Q: What does r2SCAN ΔSCF on r2SCAN+rVV10 geometries give for a surface Si atom (bonded to Si and 2 Ge, and to Si of the adsorbate; level with the adsorbate-free surface's top heavy atom) beside the adsorbed product of the step Si-H* + SiH(NMe2)3 → Si-SiH(NMe2)2* + HNMe2 on Si0.5Ge0.5(100)-2×1 with 1 ML of H (one on every dimer atom) (at a coverage of 0.82/nm²) (remark: its lab check passed, but had no case like this; one random arrangement of the alloy; the product may have lower forms)?
A: The core-level Si 2p3/2 binding energy (from the vacuum level of the adsorbate-free surface, calibrated to one measured line) is 103.85 eV, the core-level Si 2p3/2 binding-energy shift (relative to the substrate's own line) is -0.11 eV, the initial-state part of the Si 2p3/2 shift (relative to the substrate's own line) is -0.20 eV and the final-state (screening) part of the Si 2p3/2 shift (relative to the substrate's own line) is 0.09 eV.